r2SCAN+rVV10 gives a surface N atom (bonded to H and 3 Ti, and to B of the adsorbate; donating 2 H bonds to N; 0.2 Å above the adsorbate-free surface's top heavy atom) beside intact adsorbed BF3 on NH/TiN(111) (1 ML, bulk-continuation N sites) (coverage 1.08 × 10¹⁴ cm⁻²) (remark: an idealized termination) a bond distance R(N–H) of 1.04 angstrom, a smallest bonded N–Ti distance of 2.16 angstrom, a N-Ti bond length (max) of 2.20 angstrom, a substrate–adsorbate bond distance d(N–B) of 1.59 angstrom and a minimum hydrogen–acceptor distance in hydrogen bonds donated to nitrogen of 2.12 angstrom.